Computed values

ordered InSbSe1.5Te1.5 (space group Imm2) was studied in PBEsol, where its calculated band gap equals 0.0 eV.